At the r2SCAN+rVV10 on r2SCAN geometries level, one impact of a neutral 25 eV Ar atom on initially bare Si(100), with buckled dimers (p(2×2)), after adding 10.2 Cl per nm² (incident along the normal, on a line that passes 1.55 Å from Cl 0.7 Å below the top and 1.81 Å from Cl 1.9 Å below the top, slab at 0 K, at the moment of the greatest force on the projectile) (remark: not checked against measurements; one trajectory, not a mean) shows a potential energy referenced to the undisturbed surface and a distant projectile of 6.92 eV.